DFT results

Mg2RhCu3 (R-3m, no. 166); r²SCAN; Rh 4d electron count per atom (filled states): 8.8; mean energy of the filled rhodium 4d states measured from the Fermi level: -2.13 eV; Cu 3d electron count per atom (filled states): 9.8; mean energy of the filled copper 3d states measured from the Fermi level: -2.97 eV
PuHBr4 (P-1, no. 2); r²SCAN+rVV10 shifted to the HSE06 gap; direct absorption onset at α = 1 μm⁻¹: 3.21 eV; calculated absorption edge offset above Eg: 0.19 eV; direct absorption onset at α = 10 μm⁻¹: 5.23 eV; coefficient of direct absorption for 589 nm light: 0.00 per μm; ideal solar conversion efficiency of a 0.5 micron thick PV cell without phonon-assisted absorption: 2.6 %